{"compound": "Mo₂SrN₃", "space_group": "No. 187", "method": "r2SCAN+rVV10", "E_f [eV per atom]": -0.7}